[r2SCAN+rVV10] bare RuAl(110), F atom (bonded to Ti) of intact adsorbed TiF4, coverage 1.00 per nm²: bond length F-Ti = 1.77 Å, height above the adsorbate-free surface's top heavy atom = 3.3 Å
[r2SCAN+rVV10] clean C54-TiSi2(001), F atom (bonded to Ti of the surface; one of 2 alike) of reacted MoF6 (split into F4Mo (on Si and Ti) and 2 × F (on Ti)), adsorption density 0.64 nm⁻² (remark: the thin slab distorts; the surface is metastable, as it has a lower form; other products may be lower): bond length F-Ti (to the surface) = 1.79 Å, height above the adsorbate-free surface's top heavy atom = 1.9 Å